Within MS2, Au2Ga2Mg2Sc [R-3m, no. 166] is found to have a DOS near E_F (about ±0.2 eV) of 0.336 states/eV per atom.